Calculated properties

Formula, Symmetry, System, Theory, Remark, Result, observed
Ti6Al2P, No. 189, -, PET-OMat-S (machine-learned potential), -, formation energy -0.56 eV atom⁻¹, -
La2Co2NiPtAs4, No. 21, -, TM, -, magnetization M 0.27 μ_B/atom, -
In3AlAs4, No. 156, -, HSE06, -, V/N 27.0 Å³ per atom, -
CsRb3Te2, No. 115, -, PBEsol, -, Debye temperature from elastic constants 109.3 K, -
V5NbC2N4, No. 38, -, r2SCAN+SOC, -, density of states N(E) averaged over approximately EF ± 0.4 eV 0.334 states/eV per atom, -
AgCu5, P4/mmm, -1.5% uniaxial strain along [110], WC, -, density of states N(E) averaged over approximately EF ± 0.2 eV 0.291 states/eV per atom, -
LuBr2Cl, No. 1, using the InBr2Cl cell parameters, HSE06+BSE, doubtful, binding energy of the first direct exciton 1.186 eV; optical gap (lowest bright exciton) 4.387 eV; 589 nm refractive index with excitonic contributions included 2.036, -
Cu2ZnGeTe2Se2, No. 1, -, r2SCAN, -, formation energy -0.32 eV atom⁻¹, -
CdAuSn, No. 216, -, PBEsol, -, V/N 23.0 Å³ per atom, -
Ca4Co4BCSi2, C2/m, -, r2SCAN, -, formation energy -0.28 eV atom⁻¹, -
MgYCuZn, F-43m, -, HISS, -, calculated E_gap 0.00 eV, -
NbRhCo4, No. 216, -, HSE06, -, density of states N(E) averaged over approximately EF ± 0.2 eV 0.478 states/eV per atom; spin polarisation near the Fermi level -47.38 %; maximum spin magnetic moment on a single atom 2.104 Bohr magnetons, -
MgHgBe2Te4, P3m1, -, PBEsol, -, directionally averaged hole effective mass (harmonic mean) 0.235 m₀; shear modulus (VRH average) 16.22 GPa; Young's modulus (Voigt–Reuss–Hill average) 43.52 GPa; elastic stiffness constant C11 68.43 GPa; elastic stiffness constant C12 29.00 GPa, -
HgZn3Se3Te, No. 160, -, HSE06, -, calculated E_gap 1.01 eV, -
W7Ir, No. 12, -, PBEsol, -, formation energy 0.07 eV atom⁻¹, -
1T-SnSe2, No. 164, "uniaxially strained by +2% along [0001], zero transverse strain", HSE06+D3(BJ), -, calculated E_gap 1.33 eV, "unstrained SnSe2 (trigonal, P-3m1): band gap 0.97 eV"
TiSi2-type TiGe2, -, (100) plane strained biaxially by +2%, LDA, -, density of states N(E) averaged over approximately EF ± 0.2 eV 0.383 states/eV per atom; elastic strain energy 11.52 meV atom⁻¹; average of the two in-plane principal stresses (tension taken as positive) 5.741 GPa, -
wurtzite MgSe, -, -, G0W0+BSE, -, 589 nm refractive index with excitonic contributions included 2.213, MgSe (phase not stated): refractive index 2.42 (at 589 nm)
Cu4Sb, I4/m, -, PBEsol, -, V/N 13.5 Å³ per atom, -
In4Se3, No. 166, -, LDA, -, formation energy -0.41 eV atom⁻¹, -
TaWS4, No. 1, -, mBEEF, -, density of states N(E) averaged over approximately EF ± 0.4 eV 0.414 states/eV per atom, -
Pt2In2Sn, No. 164, -, rSCAN, doubtful: it includes the strain energy of another functional's geometry, formation energy -0.48 eV atom⁻¹, -
La2CN2O2, P-3m1, -, SevenNet-0 (machine-learned potential), -, formation energy -2.21 eV atom⁻¹, -
MgCu2GeSe4, No. 121, -, PBEsol, -, formation energy -0.46 eV atom⁻¹, -